Simulation summary

Task: estimate the HLE17 result for N substituting for O (site 2 of 3) in HgZn3O4 [Pmn21] (1 in 16).
Answer: net spin moment of the cell 1.001 μB and largest spin moment on one atom 0.554 μB